| Compound | Symmetry | Theory | L* value | Color coordinate a* | b* coordinate in CIELAB colour space | CIELAB chroma C* |
|---|---|---|---|---|---|---|
| TaZn4Zr | F-43m | r²SCAN | 76 | -1 | 7 | 7 |
| Cu4GaZn3 | P4/mmm | r²SCAN | 77 | -2 | -6 | 6 |
| Sr3Co4Sn4 | I-43m | r²SCAN | 75 | 2 | 2 | 3 |
| PS4Sc5 | Immm | r²SCAN | 58 | 31 | 25 | 40 |
| Ga2Si5Sr4 | P2/m | r²SCAN | 74 | -5 | 1 | 5 |
| Ni9Zn2Zr | P4/mmm | r²SCAN | 84 | 1 | 9 | 9 |
| Hf2NbOTi | P4/mmm | r²SCAN | 79 | 0.00 | 4 | 4 |
| CuTe2Y3 | C2/m | r2SCAN+rVV10 | 58 | 4 | -8 | 9 |
| BaCu2GaSn | P4/nmm | r²SCAN | 82 | -1 | 13 | 13 |
| AgAu4La5 | P4/mmm | r²SCAN | 84 | -9 | 15 | 17 |
| SrPd9Ge2 | I41/amd | r²SCAN | 81 | 2 | 1 | 2 |
| Dy4Ge4InNi2 | C2/m | r²SCAN | 76 | 0.00 | 3 | 3 |
| AuBNi3Y | P6/mmm | r²SCAN | 80 | 0.00 | 7 | 7 |
| Al4Ca2Pt3Rh | P-4m2 | r²SCAN | 83 | 1 | 4 | 4 |
| Al3CrZr2 | P63/mmc | r²SCAN | 77 | 4 | 2 | 5 |
| Ag2Ga4Y3 | C2/m | r²SCAN | 77 | 0.00 | 6 | 6 |
| BiLa2Pd2 | P4/mbm | r2SCAN+rVV10 | 73 | 4 | 0.00 | 4 |
| SrMgPt | P-62m | r²SCAN | 83 | -4 | 18 | 18 |
| Al4ErNi | Cmcm | r²SCAN | 81 | -1 | -1 | 1 |
| YZrGe | P4/nmm | r²SCAN | 75 | -3 | -1 | 4 |
| GaLaPd2 | Pnma | r²SCAN | 78 | 0.00 | 4 | 4 |
| Sc3Cu3Ge2Si | P-62m | r²SCAN | 74 | 0.00 | 2 | 2 |
| Ag3AuGa4Sr2 | P-4m2 | r²SCAN | 88 | -2 | 6 | 6 |
| Ga5LaZn2 | Immm | r²SCAN | 88 | 0.00 | 2 | 2 |
| Pd (palladium) | I4/mmm | r²SCAN | 88 | 2 | 5 | 5 |
| As2LaTi | R-3m | r²SCAN | 72 | 0.00 | -1 | 1 |
| CuGaSr | P-62m | r²SCAN | 80 | 4 | 5 | 6 |
| Ta2WGa2 | P4/mbm | r²SCAN | 75 | 0.00 | 1 | 1 |
| BNi5Sn | P4/mmm | r²SCAN | 82 | -2 | 3 | 4 |
| Al8Ni6Zn | R-3 | r²SCAN | 74 | -3 | 9 | 10 |
| CaCu11Ni | C2/m | r²SCAN | 83 | 1 | 5 | 5 |
| BaNRhSi | P4/nmm | r²SCAN | 68 | 1 | 5 | 5 |